First-principles data

Within r²SCAN+rVV10, the band of the bend of CH bonded to two C (the 5th highest in wavenumber of 8 such; one mode per cell) at the reacting site after the step O-H* + SiPh(OMe)3 → O-SiPh(OMe)2* + MeOH on α-cristobalite SiO2(101) slab bearing 4.9 single silanols (≡Si-OH) per square nanometer of surface (1.6 nm² cell) (remark: not checked against measurements; the product may have lower forms) is found to have a surface-normal component of the infrared intensity per cell of 0.2 km/mol.